Crystal	Case	Method	Remark	Si 2p3/2 core-level binding energy (CLBE, from the surface's pre-adsorption vacuum level, aligned to one measured peak) [eV]	Si 2p3/2 core-level shift with respect to the substrate line [eV]
Si(100)-(2×1), with one OH and one H on each dimer, and every OH on the same side of the row	surface Si atom (bonded to O and 2 Si, and to I of the adsorbate; 0.8 Å below the adsorbate-free surface's top heavy atom) beside reacted HI (split into I (on Si) and H (on Si)), coverage 0.85 per nm²	PBEsol ΔSCF on r2SCAN+rVV10 geometries	its lab check passed, but had no case like this; the surface is metastable, as it has a lower form; other products may be lower	105.27	1.56